CdHg3Ge2Si2P8 (C2)
functional: vdW-DF-cx
remark: doubtful: it includes the strain energy of another functional's geometry
formation enthalpy: -0.1 eV/atom

CrSn2TaO8 (Immm)
functional: r2SCAN+rVV10
formation enthalpy: -2.4 eV/atom

Ag3AlS4 (Pc)
functional: r2SCAN-L
remark: doubtful: it includes the strain energy of another functional's geometry
formation enthalpy: -0.4 eV/atom

YAg2In2 (I4/mmm)
functional: PET-MAD-S 1.6 (machine-learned potential)
formation enthalpy: -0.3 eV/atom

CaHgZnSi2 (I-4m2)
functional: RPA@r2SCAN
formation enthalpy: -0.1 eV/atom

Au4B4TeSSe6 (P1)
functional: DFT-HSE06
formation enthalpy: 0.0 eV/atom

TaTiN (P4/nmm)
functional: optB88-vdW
remark: doubtful: it includes the strain energy of another functional's geometry
formation enthalpy: -1.1 eV/atom

LaCdPS (R-3m)
functional: SevenNet-0 (machine-learned potential)
formation enthalpy: -1.2 eV/atom

Y4Co2Sn5 (C2/m)
functional: SOGGA11
remark: doubtful: it includes the strain energy of another functional's geometry
formation enthalpy: -0.8 eV/atom

Cu2Mo2O7 (P-1)
functional: DFT-PBEsol
formation enthalpy: -1.5 eV/atom

C17H15AsO4 (P1)
functional: r2SCAN+D3(BJ)
formation enthalpy: -0.2 eV/atom

Pt2Cu2Al (R-3m)
functional: PET-OMat-S (machine-learned potential)
formation enthalpy: -0.1 eV/atom

Ti2CoCu (I4/mmm)
functional: DFT (LDA)
remark: doubtful: it includes the strain energy of another functional's geometry
formation enthalpy: -0.2 eV/atom

PdCo4Ag (F-43m)
functional: DFT-PBEsol
formation enthalpy: 0.2 eV/atom

TiCuAg3Al (Amm2)
functional: MACE-MPA-0 (machine-learned potential)
formation enthalpy: 0.0 eV/atom

Ga2ScAlO6 (C2/m)
functional: DFT-HSE06
formation enthalpy: -2.5 eV/atom